DFT results

DFT-r2SCAN gives hexagonal ZrTa4S8 [P63/mmc, hexagonal] a spectral position of the reflectivity minimum of 420 nm and a reflectivity at the dip of 32 %.
r²SCAN+rVV10 gives orthorhombic CsReBrCl3 [Ama2, orthorhombic] a dE_g/dP of -16.3 meV/GPa, a calculated volume deformation potential of the band gap a_V of 0.30 eV, a calculated rate of change of the minimum vertical gap with the natural logarithm of volume of 0.19 eV and an incompressibility K of 18.2 GPa.
DFT-r2SCAN predicts that triclinic YbRh(CO3)2 [P-1, triclinic] has a mean atomic volume of 11.4 Å³/atom.
r²SCAN+U gives monoclinic Ba2CoInO5 [P21, monoclinic] a B/G ratio of 2.34, a speed of sound (longitudinal) of 4.44 km/s, a speed of sound (transverse waves) of 2.32 km/s, a Debye sound velocity v_D of 2.59 km/s, a Debye temperature (Θ_D) of 308 K and a glass limit of κ_lat of 0.80 W/mK.
r²SCAN+rVV10 shifted to the HSE06 gap predicts that triclinic C13H6S12 [P-1, triclinic] has a calculated absorption threshold measured from the band-gap energy of 0.32 eV, an absorption threshold for vertical transitions at α = 10 μm⁻¹ of 2.91 eV, an α_dir(589 nm) of 1.2 per μm and a theoretical maximum power conversion efficiency of a 0.5 μm thick solar cell from direct absorption of 16.1 %.
DFT-r2SCAN gives orthorhombic Ca6Pd2Ga [Immm, orthorhombic] a density of states at the Fermi level of 0.58 per eV per atom.
r²SCAN+rVV10 gives tetragonal Sr3PbCl8 [I4/mmm, tetragonal] a mean Bader charge on strontium atoms of 1.65 e, a mean Bader charge on lead atoms of 1.39 e and a mean Bader charge on chlorine atoms of -0.79 e.
DFT-r2SCAN predicts that tetragonal Ca2AgZn4Ge3 [P-4m2, tetragonal] has a Ca 3d partial density of states at the Fermi level per eV per Ca atom of 0.27, an Ag 4d partial density of states at the Fermi level per eV per Ag atom of 0.044, a Zn 3d partial density of states at the Fermi level per eV per Zn atom of 0.011, a Ge 4s partial density of states at the Fermi level per eV per Ge atom of 0.019 and a Ge 4p partial density of states at the Fermi level per eV per Ge atom of 0.34.
DFT-r2SCAN predicts that tetragonal Mg3Ag2Au [P4/mmm, tetragonal] has a DOS at the Fermi level (SOC included) of 0.27 per eV per atom.
DFT-r2SCAN gives Y2Ni3AgSi4 [P-4m2] (remark: metallic, and in good metals electrons carry most of the heat) a B/G ratio of 1.92, a speed of sound (longitudinal) of 6.20 km/s, a speed of sound (transverse waves) of 3.43 km/s, a Debye sound velocity v_D of 3.82 km/s, a Debye temperature (Θ_D) of 457 K and a glass limit of κ_lat of 1.2 W/mK.
DFT-r2SCAN gives monoclinic Sr6AgAu2N [P21/c, monoclinic] a mean Bader charge on strontium atoms of 1.27 e, a mean Bader charge on silver atoms of -1.56 e, a mean Bader charge on gold atoms of -1.98 e and a mean Bader charge on nitrogen atoms of -2.07 e.
DFT-r2SCAN gives C15 NdIr2 a plasma frequency ω_p of 2.41 eV, an rms Fermi velocity ⟨v_F²⟩^(1/2) of 3.33 ×10⁵ m/s and a figure of merit ρ_0λ of 30.7 ×10⁻¹⁶ Ω m².
DFT-r2SCAN predicts that monoclinic MgGe(PO4)2 [C2/m, monoclinic] has an unsigned quadrupole coupling constant (QCC) of Ge of 31.6 MHz, a highest nuclear quadrupole resonance frequency of germanium of 5.25 MHz, an electric field gradient (EFG) V_zz at phosphorus nuclei of -3.51 ×10²¹ V/m² and a P-site field-gradient asymmetry parameter of 0.03.
DFT-r2SCAN predicts that orthorhombic Sc3Au2Zn2 [Cmmm, orthorhombic] has a ρλ along the worst axis of 18.5 ×10⁻¹⁶ Ω m².
DFT-r2SCAN predicts that tetragonal Ba2AgO2Cl2 [I4/mmm, tetragonal] has a density of states at the Fermi level of 0.098 per eV per atom.
DFT-r2SCAN predicts that Mg3AgIn [Pm-3m] has a plasma frequency ω_p of 5.87 eV, an rms Fermi velocity ⟨v_F²⟩^(1/2) of 9.69 ×10⁵ m/s and a figure of merit ρ_0λ of 14.5 ×10⁻¹⁶ Ω m².